Compound; System; Functional; Remark; E_rel vs. AbbA BcA stacking [meV per unit cell]; Interlayer spacing d (between the facing atomic planes) [Å]
bilayer of PtSSe (S-Pt-Se from the bottom) on GaS midway between AbbA BcA and AbbA CaB stacking; sites lettered from the bottom, anions in capitals, strained to a common lattice; rev-vdW-DF2; "not checked against measurements; sensitive to the choice of valence shells"; 21.39; 3.076